DFT results

| compound | space group | case | theory | work function [eV] |
|---|---|---|---|---|
| (101) tetragonal V$_{8}$W surface | No. 139 | 11.3 Å film | PBEsol | 4.0 |